Calculated properties

With r2SCAN+rVV10, we obtain for a surface O atom (bonded to Si, and to Hf of the adsorbate; 0.3 Å below the adsorbate-free surface's top heavy atom) beside the adsorbed product of the step O-HfCl3* + H2Se → O-HfCl2(SeH)* + HCl (earlier: HfCl4 binds at O-H and loses Cl as HCl) on hydroxylated α-cristobalite SiO2(101) (single silanols, 4.9 OH/nm²) (coverage 0.61 per nm²) (remark: the product may have lower forms) an O–Si bond length of 1.62 Å and an interatomic distance of the O-Hf bond (substrate to adsorbate) of 1.93 Å.